crystal  symmetry  method  remark  calculated lowest direct band-gap energy E_dir [eV]  experiment
CdS  P3221, No. 154  HSE06+D3(BJ)  doubtful  2.014  CdS (wurtzite, P63mc): band gap 2.42 eV (at Γ)
Ga2B4As3Sb3  P3m1, No. 156  HSE  -  0.839  -